| Formula | Symmetry | Case | Method | Remark | Result |
|---|---|---|---|---|---|
| amorphous SiO2 with 4.1 OH per nm² | - | HfCl4 adsorbed on a full inhibitor layer of dichlorodimethylsilane (bound by SiMe2Cl2 + H* → SiC2H6Cl* + HCl; 2.8 per nm²), 1.45 nm² cell, gas at 10 Pa | transition-state theory on r2SCAN+rVV10 | not checked against measurements; one patch of a glass that a learned potential made; the slab has a lower form; with estimated vibrations | log10(θ) at adsorption-desorption equilibrium for the intact molecule, 250 °C, reactions ignored -9.0 |
| the gas-phase dissociative ionization e⁻ + GeH3Et → GeH3⁺ + C2H5 + 2 e⁻ | - | - | CCSD(T)//ωB97X-D3(BJ) | not checked against measurements | thermochemical onset at 0 K 11.16 eV |
| tetragonal K-Mg-Sn compound K2Mg5Sn3 | I4/mmm, No. 139 | DFT-r2SCAN optimised crystal structure | DFT (PBEsol) | - | ballistic conductance per unit area across the (001) plane 0.0291 ×10¹⁵ S/m²; ballistic conductance per unit area across the (100) plane 0.196 ×10¹⁵ S/m²; ballistic conductance per unit area across the (110) plane 0.206 ×10¹⁵ S/m²; ballistic conductance per unit area across the (101) plane 0.192 ×10¹⁵ S/m²; ballistic conductance per unit area across the (111) plane 0.204 ×10¹⁵ S/m² |
| isolated neutral Ca–As atom pair | - | head-on impact, CM-frame energies, lowest electronic state obtained | scalar-relativistic r2SCAN | not checked against measurements | r_min at 1 eV 1.952 Å; r_min at 3 eV 1.820 Å; r_min at 10 eV 1.581 Å; r_min at 30 eV 1.314 Å; r_min at 100 eV 1.029 Å; r_min at 300 eV 0.766 Å |
| α-Al2O3 | R-3c | P on Al's site, charge -1, spin 1/2, about C3 symmetry, nucleus: O with 4 Al at 1.87 to 1.98 Å, 2.9 Å from the atom with the most spin, mean of 3 alike | hybrid DFT (HSE06) | - | N_p↑ − N_p↓ in the atom's PAW sphere 0.013 electrons |
| S impurity at the Σ9 (221)[1-10] symmetric tilt grain boundary in face-centered cubic Ir | - | one impurity atom per 0.89 nm² | DFT (r2SCAN) | only its sign was checked against measurements | change in ideal work of separation per segregant atom, Rice-Wang thermodynamic model, segregant remaining at its as-fractured site (negative if embrittling) -2.33 eV; Δ(2γ_int), solute left at its as-cleaved site -0.42 J/m2 |
| NH3/δ-Ni2Si(100), Ni-terminated surface (lattice constants c > a > b) | - | periodic surface cell of 1.05 square nanometres | harmonic free energies on rev-vdW-DF2 | not checked against measurements; rough, and ignores reactions | equilibrium coverage at 200 °C and 10 Pa NH3 1.0 per nm²; equilibrium coverage at 300 °C and 10 Pa NH3 0.0 per nm²; equilibrium coverage at 400 °C and 10 Pa NH3 0.0 per nm² |
| uncoated Cu2O(111) substrate | - | ordered monolayer of the carboxylic acid C12H22O2 (R-COOH → RCOO* + H*, R = undec-10-enyl, H* on a surface anion), molecules packed at 3.23 per nm², 1 to a cell | optB88-vdW on rev-vdW-DF2 geometries | this kind of calculation missed its lab check; such changes were mostly too negative; a non-stoichiometric surface may be more stable; protons moved, so the layer isn't quite the equation's product; includes a rearrangement of the surface | vacuum level shift ΔE_vac on coating, excluding band bending -1.11 eV |
| a-InGaZnO4 (low density, 5.53 g/cc) | - | Zn atom (neighbours O at 1.98, 2.03 and 2.09 Å; H at 1.71 Å; nearest metal Zn at 3.02 Å; 1.71 Å from the defect) at an O vacancy holding one H (charge -1; as H on metal; the missing O was bonded to 1 In, 1 Ga and 1 Zn; nearest metals Zn at 1.8 Å, In at 2.4 Å, Ga at 2.8 Å, In at 2.9 Å and Zn at 3.0 Å) | HSE06 ΔSCF on r2SCAN geometries | not checked against measurements; a learned potential made the glass; metals trap two of the electrons, and in HSE06 such forms are almost never as stable as charge +1; includes a lasting rearrangement of the glass; without the cell's charged background, about 0.2 eV higher per unit of positive charge | Zn 2p core-level shift (CLS) from the mean Zn binding energy in the pristine film 0.37 eV |
| uncoated TiN(100) substrate | - | ordered monolayer of the phosphonic acid C10H6F17O3P (R-PO(OH)2 → RPO3H* + ½ H2, R = 1H,1H,2H,2H-perfluorodecyl), molecules packed at 3.2 per nm², 2 to a cell | r2SCAN+rVV10 on rev-vdW-DF2 geometries | this kind of calculation missed its lab check; such changes were mostly too negative | WF shift vs. uncoated substrate 1.74 eV |
| Si0.5Ge0.5(100)-(2×1), with one H on each dimer atom, after adsorbing 13.1 O per nm² | - | reaction O(g) → O(surface), 1.23 nm² cell | HSE06//r2SCAN+rVV10 | r2SCAN+rVV10 missed its lab check on metals; a rebuilt layer, which a real surface needn't reach; one random arrangement of the alloy | ΔE_r averaged over coverage from 0 to this value -6.41 eV |
| CH4 adsorbed on Ni/Si-terminated NiSi(010) (axes b < a < c) | - | - | r2SCAN+rVV10//rev-vdW-DF2 | the same calculation in rev-vdW-DF2 missed its lab check on binding energies | ΔG of adsorption at 200 °C and a pressure of 10 Pa, harmonic adsorbate model 0.65 eV; ΔG of adsorption at 300 °C and a pressure of 10 Pa, harmonic adsorbate model 0.80 eV; ΔG of adsorption at 400 °C and a pressure of 10 Pa, harmonic adsorbate model 0.95 eV |
| gaseous NbF5(OH2) | - | name: aquapentafluoroniobium | ωB97M-V without VV10//ωB97X-D3(BJ) | - | permanent dipole moment (PDM) 4.00 D |
| cubic InP | F-43m, No. 216 | indium-site titanium, charge state +1, free-carrier scattering neglected, defect concentration 1 × 10²⁰ cm⁻³, T = 300 K, RTA | PBEsol (partly with r2SCAN force constants) + T-matrix and Boltzmann transport | the same calculation in r2SCAN missed its lab check on dopants that give free carriers; the defect's scattering is probably a little low | 50% accumulation frequency of the lattice thermal conductivity 1.1 THz; phonon mean free path at 50% cumulative thermal conductivity 390 nm |
| reaction Ru(CH3)Cp(CO)2(g) + 16 O3(g) → Ru(s) + 6 CO2(g) + 2 CO(g) + 16 O2(g) + 4 H2O(g) | - | - | CCSD(T) with measured sublimation enthalpies | - | reaction enthalpy at 298 K -58.67 eV |
| fluorinated β-Ga2O3(010), with 2.9 terminal F and 8.7 bridging F per nm² | - | surface F atom (bonded to 2 Ga; 0.2 Å below the surface's top heavy atom; one of 4 alike) | r2SCAN+rVV10 | the surface is metastable, as it has a lower form | d(F–Ga) 1.94 Å |
| the gas-phase reaction In(NEt2)3 → InH(NEt2)2 + EtN=CHMe | - | - | PBE0-D3(BJ) | not checked against measurements | molar enthalpy of reaction, Δ_rH_m, at 298 K 80.3 kJ/mol; reaction entropy change at 298 K, 1 bar 202 J/(mol K) |
| gas-phase reaction SiF3(hfac) → SiF3 + hfac | - | hfac: hexafluoroacetylacetonato | a collision-limit estimate on CCSD(T)//PBE0-D3(BJ) | not checked against measurements | maximum possible log10 k∞ at 200 °C, k∞ in s⁻¹ -28.9; maximum possible log10 k∞ at 300 °C, k∞ in s⁻¹ -20.2; maximum possible log10 k∞ at 400 °C, k∞ in s⁻¹ -14.1 |
| gaseous Cu(hfac)(C2H4) | - | hfac: hexafluoroacetylacetonato | PBE0-D3(BJ) | - | Cu-O bond length (central atom to ligand) 1.936 Å; Cu-C bond length (central atom to ligand) 1.973 Å; IAO atomic charge at the Cu center 0.92 e; QTAIM charge on the central Cu 0.77 e |
| amorphous In-Ga-Zn oxide (In:Ga:Zn = 4:1:1) | - | In atom (bonded to 5 O; 2.47 Å from the defect) at interstitial H (charge +1; as a hydroxyl; nearest metals Zn at 2.4 Å, In at 2.5 Å, In at 2.6 Å, In at 2.7 Å and In at 2.7 Å) | LAK on r2SCAN geometries | such values missed their lab check, which had only other elements; a learned potential made the glass | ¹¹⁵In quadrupolar coupling constant C_Q 231 MHz |
| substitutional Br on one Al site 5.3 Å below the Al-terminated Al3Ta(110) surface | - | - | r2SCAN+rVV10 on rescaled rev-vdW-DF2 geometries | the same calculation in rev-vdW-DF2 missed its lab check on pure metals | E_sub (Br from HBr(g) − ½H2(g), Al to Al(s)) 4.27 eV |
| antipolar ZrO2 (orthorhombic, Pbca, No. 61) with cation-site occupancies of 12.5% La and 6.25% Ce and a compensating O-site vacancy fraction of 3.12% | - | stress-free, Zr26La4Ce2O62 SQS supercell, one configuration | DFT (PBEsol) | not checked against measurements; the antipolar phase is strongly distorted | shortest pseudocubic lattice parameter 5.155 Å; median of the three pseudocubic lattice parameters 5.181 Å; largest pseudocubic lattice parameter 5.270 Å |
| cubic Cu | Fm-3m, No. 225 | under uniaxial strain perpendicular to (100), in-plane lattice parameters fixed | RPBE | past the first instability in r2SCAN | tensile stress (true) at 36% extension 20.6 GPa; tensile stress (true) at 39% extension 20.3 GPa |
| ligand-exchange pathway from SiH2Cl2 + Al(CH3)3 to SiH2ClCH3 + Al(CH3)2Cl in the gas phase | - | - | transition-state theory with Eckart tunneling on PW6B95-D3(BJ)//ωB97X-D3(BJ) | not checked against measurements | base-10 logarithm of the limiting high-pressure rate constant k_∞ in cm³ molecule⁻¹ s⁻¹ at 100 °C -22.9; base-10 logarithm of the limiting high-pressure rate constant k_∞ in cm³ molecule⁻¹ s⁻¹ at 200 °C -21.2; base-10 logarithm of the limiting high-pressure rate constant k_∞ in cm³ molecule⁻¹ s⁻¹ at 300 °C -20.1; base-10 logarithm of the limiting high-pressure rate constant k_∞ in cm³ molecule⁻¹ s⁻¹ at 400 °C -19.2 |
| Rh(111) (clean surface) | - | N atom (bonded to 2 H and N, and to Rh of the surface; one of 2 alike) of intact adsorbed N2H4, surface coverage 1.01 nm⁻² | r2SCAN+rVV10 | - | d(N–H) 1.02 Å; d(N–N) 1.47 Å; length of the N-Rh bond to the substrate 2.12 Å; perpendicular height above the outermost heavy atom of the adsorbate-free substrate 2.1 Å |
| SiO2/Si(110) stack | - | O atom (bonded to 2 Si at 1.66 to 1.68 Å with an angle of 120°; 1.5 Å from the defect's centre; 0.3 Å into the Si from the interface) at a Si vacancy (charge 0; 1.0 Å into the Si from the interface) in a stack | HSE06 ΔSCF | atoms' shifts narrowly missed their lab check; one small model of the interface; atoms move off their sites | O 1s chemical shift relative to the same atom in the absence of the defect 0.23 eV |
| CHCHCHCH adsorbed on Si-terminated hexagonal MoSi2(10-11) | - | - | RPBE//rev-vdW-DF2 | the same calculation in rev-vdW-DF2 missed its lab check | E_form using CH4 gas and H2 gas as references 5.25 eV |
| wurtzite AlN | - | aluminum-site ruthenium, +1 charge state, 1 × 10²⁰ defects per cm³, excluding scattering by free carriers, isotropic average | PBEsol (partly with r2SCAN force constants) + T-matrix and Boltzmann transport | the same calculation in r2SCAN missed its lab check on dopants that give free carriers; the defect's scattering is probably a little low; from a small supercell, whose images affect the defect strongly | κ_L (300 K, defect IFC perturbation only) 188 W/m-K |
| F-terminated m-HfO2(-111) (18.3 F nm⁻²) | - | C atom (bonded to H and 2 C; one of 5 alike) of intact adsorbed aniline, surface coverage 0.76 nm⁻² | HSE06 ΔSCF on r2SCAN+rVV10 geometries | not checked against measurements; the surface is metastable, as it has a lower form; a bond of the surface opens | core-level C 1s binding-energy shift (relative to C bonded to H and 2 C in gaseous aniline, 1.39 and 1.40 Å from its heavy neighbours) 0.95 eV |
| WOBr on W(110) | - | - | rev-vdW-DF2 | this method missed its lab check on binding energies | ΔG of adsorption at 200 °C and a pressure of 10 Pa, harmonic adsorbate model -5.24 eV; ΔG of adsorption at 300 °C and a pressure of 10 Pa, harmonic adsorbate model -4.94 eV; ΔG of adsorption at 400 °C and a pressure of 10 Pa, harmonic adsorbate model -4.64 eV |
| gas-phase reaction RhCl(PF3)2 → RhCl(PF3) + PF3 | - | - | ωB97M(2)//PBE0-D3(BJ) | not checked against measurements; spin-orbit coupling is treated only roughly; a ground state's spin is unsure | enthalpy of bond dissociation at 298 K 221.7 kJ/mol |
| amorphous In-Ga mixed oxide with a molar In-to-Ga ratio of 1:5 | - | In atom (with a share of the trapped electrons; neighbours O at 2.18, 2.18, 2.45 and 2.53 Å; nearest metal Ga at 2.67 Å; 3.57 Å from the defect) at interstitial H (charge -1; as a hydroxyl; nearest metals Ga at 2.5 Å, Ga at 2.5 Å, Ga at 2.7 Å, Ga at 3.0 Å and Ga at 3.1 Å) | LAK ΔSCF on r2SCAN geometries | not checked against measurements; a learned potential made the glass; metals trap two of the electrons, and in HSE06 such forms are almost never as stable as charge +1; includes a lasting rearrangement of the glass; without the cell's charged background, about 0.2 eV higher per unit of positive charge | In 3d core-level shift (CLS) from the mean In binding energy in the pristine film -0.50 eV |